Crystal; Symmetry; Theory; Remark; Result
LaNi6Zn6; Immm, orthorhombic; r2SCAN meta-GGA; metallic, and in good metals electrons carry most of the heat; "B/G 2.74; longitudinal wave velocity 4.86 km s⁻¹; transverse speed of sound 2.41 km s⁻¹; mean sound speed 2.70 km s⁻¹; TD 338 K; κL,min 0.95 W m⁻¹ K⁻¹"
TiSnTe6; C2/m, monoclinic; HSE06 hybrid DFT; -; calculated VBM–CBM gap 0.65 eV